First-principles data

## MgZnIn2As2Se2 (Pm)
SOGGA results
ZnInAsSe–MgInAsSe mixing energy (R3m endmembers as reference): 2.698 meV per atom

## Mg3ZnIn4As4Se4 (R3m)
DFT-PBEsol results
ZnInAsSe–MgInAsSe mixing energy (R3m endmembers as reference): 2.160 meV per atom

## MgZn3In4As4Se4 (R3m)
DFT (LDA) results
remark: doubtful: it includes the strain energy of another functional's geometry
ZnInAsSe–MgInAsSe mixing energy (R3m endmembers as reference): 0.552 meV per atom